Calculated properties

[PBEsol] pyrite-type lead dioxide: longitudinal speed of sound in a polycrystal = 4.747 km/s, transverse speed of sound in a polycrystal = 2.415 km/s, elastic Debye temperature = 343.1 K
[LDA] monoclinic C4H10F4GeS2 (P21/c) (remark: doubtful): mean electron mass = 4.63 m_e
[PET-OMat-S (machine-learned potential)] orthorhombic Sc2ZnS (Cmcm): energy of formation = -1.11 eV/atom
[rigid-ion Morse (force field)] SrCaMg4O6 (C2/m), +0.5% biaxial strain in the (001) plane: energy relative to the unstrained cell = 0.431 meV/atom, mean in-plane stress, positive in tension = 1.148 GPa